SG4 gives AlAuS₂ (space group I4/mcm) (on the lattice of InAlS2) a density of states within about 0.2 eV of the Fermi level of 0.215 states/eV per atom.